A Cl atom (in Cl4Mo; bonded to Mo, and to Ni of the surface) of reacted MoCl5 (split into Cl4Mo (on Ni and Si) and Cl (on Si)) on clean (010)-oriented NiSi surface (Pnma convention, b shorter than a and c) (surface coverage 0.89 nm⁻²) was studied in PBEsol ΔSCF on r2SCAN+rVV10 geometries (remark: not checked against measurements; the thin slab distorts; the surface is metastable, as it has a lower form; other products may be lower), where its core-level Cl 2p3/2 binding-energy shift (relative to Cl bonded to H in gaseous HCl, after adding the adsorbate-free surface's work function) equals -4.23 eV. Within RPBE ΔSCF on r2SCAN+rVV10 geometries, a Cl atom (bonded to Nb, and to Ru of the surface; one of 2 alike) of intact adsorbed NbCl5 on clean Ru(0001) (surface coverage 0.99 nm⁻²) (remark: not checked against measurements) is found to have a core-level Cl 2p3/2 binding-energy shift (relative to Cl bonded to Nb in gaseous NbCl5, 2.32 Å from its heavy neighbour, after adding the adsorbate-free surface's work function) of -1.65 eV. Within r2SCAN ΔSCF on r2SCAN+rVV10 geometries, a Cl atom (bonded to Hf; one of 2 alike) of intact adsorbed HfCl4 on fluorine-terminated m-HfO2(001) with a bridging F density of 7.6 nm⁻² (surface coverage 0.95 nm⁻²) (remark: not checked against measurements; one of several forms of this termination; the surface is metastable, as it has a lower form) is found to have a core-level Cl 2p3/2 binding-energy shift (relative to Cl bonded to Hf in gaseous HfCl4) of -1.87 eV, an initial-state part of the Cl 2p3/2 shift (relative to Cl bonded to Hf in gaseous HfCl4) of -0.89 eV and a final-state (screening) part of the Cl 2p3/2 shift (relative to Cl bonded to Hf in gaseous HfCl4) of -0.98 eV. A Cl atom (in Cl3Hf; bonded to Hf; Cl-Hf 2.35 Å) of reacted HfCl4 (split into Cl3Hf (on Al and O) and Cl (on Al)) on bare a-Al2O3 (surface coverage 0.90 nm⁻²) was studied in r2SCAN ΔSCF on r2SCAN+rVV10 geometries (remark: not checked against measurements; one small patch, and a learned potential made the glass; other products may be lower), where its core-level Cl 2p3/2 binding-energy shift (relative to Cl bonded to Hf in gaseous HfCl4) equals -1.14 eV, its initial-state part of the Cl 2p3/2 shift (relative to Cl bonded to Hf in gaseous HfCl4) equals -0.29 eV and its final-state (screening) part of the Cl 2p3/2 shift (relative to Cl bonded to Hf in gaseous HfCl4) equals -0.85 eV. Within HSE06 ΔSCF on r2SCAN+rVV10 geometries, a Cl atom (in CH3Cl3MoO; bonded to Mo; accepting an H bond from O; one of 3 alike) of the adsorbed product of the step O-MoCl4* + MeOH → O-MoCl3(OMe)* + HCl (earlier: MoCl5 binds at O-H and loses Cl as HCl) on (101) surface of α-cristobalite SiO2 with a single-silanol density of 4.9 nm⁻² (surface coverage 0.61 nm⁻²) (remark: not checked against measurements; the product may have lower forms) is found to have a core-level Cl 2p3/2 binding-energy shift (relative to Cl bonded to H in gaseous HCl) of -2.86 eV. A Cl atom (bonded to Ge; Cl-Ge 2.19 Å; one of 2 alike) of intact adsorbed GeCl4 on (0001) surface of β-Si3N4 with NH2 and NH coverages of 6.0 and 6.0 nm⁻² (surface coverage 0.67 nm⁻²) was studied in PBEsol ΔSCF on r2SCAN+rVV10 geometries (remark: not checked against measurements; a bond of the surface opens), where its core-level Cl 2p3/2 binding-energy shift (relative to Cl bonded to Ge in gaseous GeCl4) equals -3.91 eV. Within HSE06 ΔSCF on r2SCAN+rVV10 geometries, a Cl atom (in BCl2; bonded to B; one of 2 alike) of reacted BCl3 (split into BCl2F (with F from the slab, with no bond to the surface) and Cl (on Si)) on Si(100)-(2×1) with two F atoms per dimer, one at each end (surface coverage 0.85 nm⁻²) (remark: not checked against measurements; other products may be lower) is found to have a core-level Cl 2p3/2 binding-energy shift (relative to Cl bonded to B in gaseous BCl3) of -0.77 eV. A Cl atom (bonded to Nb, and to 2 Rh of the surface; one of 2 alike) of intact adsorbed NbCl5 on bare Rh(111) (coverage 1.01 per nm²) was studied in PBEsol ΔSCF on r2SCAN+rVV10 geometries (remark: not checked against measurements; at best metastable, as a reacted form is lower), where its core-level Cl 2p3/2 binding-energy shift (relative to Cl bonded to Nb in gaseous NbCl5, 2.32 Å from its heavy neighbour, after adding the adsorbate-free surface's work function) equals -1.46 eV.